First-principles data

Ta4NbGe3 [I4/mcm], (114) surface / r2SCAN / surface energy: 2.25 J/m²
La<sub>2</sub>Sc<sub>2</sub>Ge<sub>2</sub>O [I4/mmm, #139] / r²SCAN+rVV10 / energy of formation: -1.70 eV per atom
Ti<sub>2</sub>ReB<sub>2</sub> [P4/mbm, #127] / r2SCAN / bulk modulus: 263 GPa
(010) HfZr<sub>2</sub>N<sub>2</sub> surface [C2/m, #12] / r2SCAN / work function: 3.17 eV
TlBa7W8O32 [I-4] / B3LYP / calculated band gap: 1.29 eV
(100) L10 CoPd surface / r2SCAN / surface energy: 1.97 J/m²
ScAg3Zn8 [P3m1] / LDA / density: 8.54 g/cm³ / energy above competing phases: 34 meV/atom / states at Fermi level: 0.38 per eV per atom
Zr3Mn8Zn [P3m1] / r2SCAN / largest atomic moment: 3.34 μB / magnetisation: 0.00 T / size of the spin polarisation at Fermi level: 0.00 %
α-barium pentafluoroaluminate / r2SCAN / shear modulus: 28 GPa / Young's modulus: 70 GPa
Ruddlesden–Popper Ba<sub>3</sub>Zr<sub>2</sub>O<sub>7</sub> / r2SCAN / density: 6.08 g/cm³ / energy above competing phases: -1 meV/atom / cohesive energy: 6.59 eV/atom
calcite-type cobalt carbonate / r²SCAN+U / shear modulus: 61 GPa / Young's modulus: 160 GPa
potassium thioantimonate (K<sub>3</sub>SbS<sub>4</sub>) [I-43m, #217], (310) facet / r2SCAN (remark: perhaps lowered by a distortion) / surface energy: 0.40 J/m²
LiAc<sub>2</sub>Ge<sub>3</sub> [Fmmm, #69] / r²SCAN+rVV10 / density: 7.53 g/cm³ / energy above competing phases: -7 meV/atom / cohesive energy: 4.37 eV/atom / states at Fermi level: 0.30 per eV per atom
(0001) Li<sub>12</sub>Ag<sub>6</sub>In surface [R-3, #148] / RPBE (remark: on (0001), with the saddle 0.30 eV below the gas) / barrier to splitting gaseous H2O in RPBE: 0.00 eV
CdZn4Te4Se [Imm2], Ti on Zn's site / r²SCAN+rVV10, against HSE06's band edges / defect's donor level, below the conduction-band bottom: 1.13 eV / defect's deepest level, from the nearer band edge: 0.90 eV
AgAlSnTe4 [I-4] / HSE06+D3 / volume: 31.2 Å³ per atom